NiAs-type SnCu in P63/mmc | DFT (PBE) (remark: without LO-TO splitting) | top zone-centre optical mode: 219 1/cm
Na₂BiSbO₆ in R3, #146 | MACE-MPA-0 (machine-learned potential) | G_VRH: 55.64 GPa | aggregate Young's modulus Y (VRH): 142.8 GPa | elastic stiffness c11: 193.8 GPa | elastic stiffness c12: 70.71 GPa | elastic stiffness c13: 76.83 GPa | elastic stiffness c33: 154.4 GPa
Ba₂CoVO₆ in Pmm2, #25 | AM05+U | computed E_gap: 0.00 eV
L12 TiPt3 in Pm-3m, +1% biaxial strain in the (110) plane | MEAM (force field) | E_strain: 3.445 meV per atom | half-trace of the in-plane stress tensor (compression negative): 3.574 GPa